[rVV10] GaGe2SbSe5 [P3m1]: formation enthalpy = -0.3 eV per atom
[PET-OMAD-S (machine-learned potential)] Ga3AlNAs3 [Pmm2]: formation enthalpy = -0.3 eV per atom
[BEEF-vdW] NbWTe4 [P2/m]: formation enthalpy = -0.1 eV per atom
[GGA-PBEsol] Na3CuAgAuC6 [Cm]: formation enthalpy = 0.4 eV per atom